DFT results

In the lab, ZrTi2O6 (Pbcn) shows a density of 4.77 g/cm³ (srilankite). Within r²SCAN, ZrTi2O6 (space group Pbcn) is found to have a theoretical density of 4.95 g/cm³, an energy relative to competing phases of 0 meV/atom and a cohesion energy of 7.03 eV atom⁻¹.

Within PBEsol, harmonic, SrHgSbH (space group P3m1) (element: Sr) is found to have a one-dimensional root mean square displacement of strontium atoms at 298 K (PBEsol) of 0.138 Å.

KSrCo2O4 (space group I-4) was studied in r2SCAN+U, where its computed minimum direct energy gap equals 1.53 eV.

Within PBEsol, Reuss's bound at 300 K, Zr5Sn3N (space group P63/mcm) is found to have a bulk modulus in the Reuss approximation at 300 K calculated with the PBEsol functional of 124.4 GPa.